Computed values

At the PBEsol level, a (110)-oriented surface of MnCoPtAl [F$\bar{4}$3m, #216] (8.4 Å slab) shows a D(E) averaged from about 0.2 eV below to about 0.2 eV above E$_{F}$ of 0.615 states/eV per atom and a maximum spin magnetic moment on a single atom of 3.636 μ_B.
According to r2SCAN+D3(BJ)+SOC, a (010)-oriented surface of FrLi$_{2}$As [Pmmn, #59] (17.6 Å slab) has an E$_{vac}$ − E$_{CBM}$ of 1.76 eV.
At the SCAN+rVV10 level, Sc2Te3 [R-3c] shows a conduction-band effective mass of 0.59 m_0.
According to PBEsol, Li substituting for Ni (Li$_{Ni}$) in MnPdNiAu [I$\bar{4}$m2, #119] (site fraction 1/8) has a substitution energy E$_{sub}$ of -0.98 eV.
At the r2SCAN+rVV10 level, Ga substituting for Co (Ga$_{Co}$) (site 2 of 2) in RhCo$_{2}$Ni$_{3}$Al$_{6}$ [Amm2, #38] (site fraction 1/4) shows a D(E) averaged from about 0.4 eV below to about 0.4 eV above E$_{F}$ of 0.363 states/eV per atom, a spin polarization around the Fermi energy of -9.09 %, a total magnetization of the cell of 3.158 μ_B and a maximum spin magnetic moment on a single atom of 1.099 μ_B.
At the r2SCAN level, a neutral vacant Pd site (Va$_{Pd}$) in W$_{2}$Ir$_{9}$Pd [P4/mmm, #123] (cell size N$_{atoms}$ = 48) shows a D(E) averaged from about 0.4 eV below to about 0.4 eV above E$_{F}$ of 0.649 states/eV per atom.
At the r2SCAN+D3(BJ)-ATM+SOC level, CaCuAs [I4$_{1}$md, #109] shows a D(E) averaged from about 0.2 eV below to about 0.2 eV above E$_{F}$ of 0.241 states/eV per atom.
At the r2SCAN level, a (100)-oriented surface of Ir$_{5}$Pt [Cmmm, #65] (5.8 Å slab) shows a mean nearest-neighbour (NN) spacing of 2.649 Å, a film thickness (nucleus to nucleus) of 3.744 Å and a shortest interatomic distance d$_{min}$ of 2.634 Å.
At the r2SCAN level, neutral Ar in an interstitial position (Ar$_{i}$) in La$_{2}$PtPdP$_{2}$ [P$\bar{6}$m2, #187] (cell size N$_{atoms}$ = 24) shows a largest host-atom relaxation distance of 1.047 Å.
According to r2SCAN, Al substituting for Zn (Al$_{Zn}$) in BaZnSn [P6$_{3}$/mmc, #194] (site fraction 1/8) has a unit-cell edge length a of 4.674 Å, a c-axis lattice parameter of 10.10 Å, an avg. dopant–NN distance (3 neighbors) of 2.725 Å and a relative change in mean atomic volume of 0.425 %.
At the SevenNet-l3i5 (machine-learned potential) level, a neutral Rh-on-Y antisite defect (Rh$_{Y}$) in YSc$_{2}$Rh$_{3}$ [P4/mmm, #123] (24-atom simulation cell, with respect to the elemental phases) shows a ΔE$_{f}$ of 1.47 eV.
At the PBEsol level, Al2InGa3PAs5 [R3] (remark: doubtful) shows a calculated energy band gap of 0.50 eV.
At the r2SCAN level, a (100)-oriented surface of K$_{2}$NaSbO$_{4}$ [I$\bar{4}$, #82] (9.2 Å slab) shows an E$_{vac}$ − E$_{CBM}$ of 3.10 eV.
At the PBEsol level, La$_{5}$As$_{4}$S [Fmmm, #69] shows a D(E) averaged from about 0.4 eV below to about 0.4 eV above E$_{F}$ of 0.251 states/eV per atom.
According to r2SCAN, ordered Cu$_{2}$HgSiTe$_{2.5}$S$_{1.5}$ [P1, #1] has a conduction-band effective mass of 0.16 m_0.
At the HSE06 level, a (010)-oriented surface of Rb$_{2}$PdO$_{2}$ [Immm, #71] (12.3 Å slab) shows a calculated energy band gap of 1.63 eV.
According to HSE06, Sn$_{2}$SiGe$_{3}$ [Pmm2, #25] has a D(E) averaged from about 0.4 eV below to about 0.4 eV above E$_{F}$ of 0.040 states/eV per atom.
According to HSEsol+SOC, HfTiNbN$_{3}$ [P3m1, #156] has a calculated energy band gap of 0.00 eV.
At the r2SCAN level, a (100)-oriented surface of LaPdZnGe$_{2}$ [I$\bar{4}$m2, #119] (6.3 Å slab) (remark: doubtful: the cell's symmetry or starting geometry may have kept it from a lower structure) shows a work function φ of 4.05 eV.
At the vdW-DF3-opt1 level, WIr$_{8}$ [I4/mmm, #139] shows a D(E) averaged from about 0.2 eV below to about 0.2 eV above E$_{F}$ of 0.749 states/eV per atom.
At the PBEsol level, Cd6Hg12Zn3Te19I2 [P1] (far pair) (remark: doubtful: the reference from which the result counts may be unsound) shows an E(pair) − E(isolated defects) of 0.025 eV.
According to r2SCAN, Cr$_{6}$N$_{2}$AsP [I$\bar{4}$2m, #121] has a calculated energy band gap of 0.00 eV.
According to r2SCAN, the (010) surface of alpha-RuP4 [P21/c] (9.3 Å film) has an E$_{vac}$ − E$_{CBM}$ of 4.86 eV.
According to r2SCAN+SOC, a neutral Ge-on-Si antisite (site 2 of 5) in W3MoGeSi7 [Imm2] (36-atom cell) has a D(E) averaged from about 0.4 eV below to about 0.4 eV above E$_{F}$ of 0.113 states/eV per atom.
At the LDA level, a (010)-oriented surface of Cd$_{2}$HgO$_{3}$ [Imm2, #44] (21.7 Å slab) shows an E$_{vac}$ − E$_{CBM}$ of 5.93 eV.
At the BEEF-vdW level, ordered Hg$_{0.25}$Zn$_{0.75}$S$_{0.25}$Te$_{0.75}$ [P3m1, #156] (remark: doubtful: it includes the strain energy of another functional's geometry) shows a ΔE$_{f}$ of -0.36 eV/atom.
According to HISS, a (11$\bar{2}$0)-oriented surface of CaSn$_{2}$Te$_{3}$ [P$\bar{3}$m1, #164] (4.5 Å slab) has a calculated energy band gap of 2.54 eV.
According to MGGAC, FeAl$_{2}$ [Fddd, #70] has a calculated ε(lowest unoccupied) − ε(highest occupied) of 0.702 eV.
At the rev-vdW-DF2 level, C substituting for N (C$_{N}$) (next to 3 Al and 1 Mo) in MoAlN$_{2}$ [P3m1, #156] (5.56% C-doped) (remark: doubtful: the cells may differ in a second way, such as a distortion that only some of them made, so their differences needn't come from the stated change) shows a D(E) averaged from about 0.4 eV below to about 0.4 eV above E$_{F}$ of 0.337 states/eV per atom.
At the r2SCAN level, a (11$\bar{2}$0)-oriented surface of HgSnSe [P3m1, #156] (4.1 Å slab) shows a surface formation energy of 0.23 J m-2.
At the PBEsol level, MgPtPd$_{4}$ [Cmmm, #65] shows an elastic-constant Debye temperature T$_{D}$ of 317.3 K.
According to HSE06, Ag$_{4}$CuIn$_{3}$ [P3m1, #156] (remark: doubtful: it includes the strain energy of another functional's geometry) has a ΔE$_{f}$ of 0.04 eV/atom.